The point defect Pd_Ta in ferroelectric lithium tantalate was studied in DD-RSH-CAM, where its d_min(Pd–O), q = 0 equals 1.94 Å, its off-center displacement of Pd (charge state 0) equals 0.15 Å, its d_min(Pd–O), q = -1 equals 1.96 Å, its off-center displacement of Pd (charge state -1) equals 0.11 Å, its d_min(Pd–O), q = -2 equals 1.99 Å and its off-center displacement of Pd (charge state -2) equals 0.11 Å. Within r2SCAN, Pd on Ti's site in cubic SrTiO3 (Pm-3m) (remark: this charge state isn't settled) is found to have a d_min(Pd–O), q = -1 of 1.99 Å, an off-center displacement of Pd (charge state -1) of 0.00 Å, a d_min(Pd–O), q = -2 of 2.11 Å and an off-center displacement of Pd (charge state -2) of 0.00 Å. Within DD-RSH-CAM, the point defect Pd_Nb in rhombohedral LN (R3c, #161) is found to have a d_min(Pd–O), q = +5 of 1.87 Å, an off-center displacement of Pd (charge state +5) of 0.69 Å, a d_min(Pd–O), q = +4 of 1.87 Å, an off-center displacement of Pd (charge state +4) of 0.68 Å, a d_min(Pd–O), q = +2 of 1.94 Å and an off-center displacement of Pd (charge state +2) of 0.29 Å. The point defect Pd_Hf in ordered Hf0.5Zr0.5O2 (P2_1, #4) (atomically ordered alloy) was studied in DD-RSH-CAM, where its d_min(Pd–O), q = +2 equals 1.90 Å, its off-center displacement of Pd (charge state +2) equals 0.52 Å, its d_min(Pd–O), q = +1 equals 1.92 Å, its off-center displacement of Pd (charge state +1) equals 0.40 Å, its d_min(Pd–O), q = 0 equals 1.95 Å and its off-center displacement of Pd (charge state 0) equals 0.34 Å. Within DD-RSH-CAM, the point defect Pd_Y in trigonal yttrium oxyfluoride (remark: this charge state isn't settled) is found to have a d_min(Pd–O), q = +4 of 1.86 Å, an off-center displacement of Pd (charge state +4) of 0.38 Å, a d_min(Pd–O), q = +3 of 1.87 Å, an off-center displacement of Pd (charge state +3) of 0.30 Å, a d_min(Pd–O), q = 0 of 1.90 Å and an off-center displacement of Pd (charge state 0) of 0.85 Å.